crystal	space group	case	functional	remark	conduction band minimum below the vacuum level [eV]	experimental value
SnSSe	P3m1	sheet, 2 layers	LDA	-	5.7	-
Al6 As5 Sb1(10-10)	P31m	12.2 Å film	SCAN	-	3.8	-
Pb1 Se2 Sn1(11-20)	R-3m	4.3 Å film	PBE	-	3.4	-
KHgAs	P63/mmc	(11-20) surface, 4.5 Å film	PBEsol	-	1.7	-
tetragonal platinum(II) sulfide(101)	-	12.2 Å film	PBEsol	-	5.1	-
Hf4TiSe10	C2/m	sheet, 2 layers	PBE+D3(BJ)	-	5.3	-
1T-HfS2	P-3m1	sheet, 4 layers	PBE+D3(BJ)	-	5.2	-
lithium thiophosphate(100)	I-42m	13.9 Å film	PBEsol	-	3.6	-
2H-tin disulfide	-	2D sheet, 4 layers	PBE+D2	-	5.2	SnS2 (P-3m1): electron affinity 4.16 eV (single crystal, 300 K, slight surface contamination, possible band bending, XPS and IPES)
Cd1 F4 Sr1(11-20)	R-3m	4.0 Å film	LDA	-	3.1	-
Cd2 S2 Se1 Zn1(100)	Imm2	6.1 Å film	PBEsol+D3(BJ)	-	4.0	-
boron phosphide	-	substitutional Ge on the B site (GeB) in a sheet, 1 in 16	r2SCAN	doubtful	5.0	-
ordered In0.5Ga0.5Se	P-3m1	2D sheet, 1 layer	LDA	doubtful	4.4	-
ordered Mg0.5Zn0.5O(11-20)	P3m1	6.5 Å film	optB86b-vdW	-	3.7	-
cubic sodium thiophosphate(001)	-	6.9 Å film	PBEsol	-	3.3	-
magnesium tantalate(001)	P42/mnm	4.6 Å film	PBEsol	-	5.8	-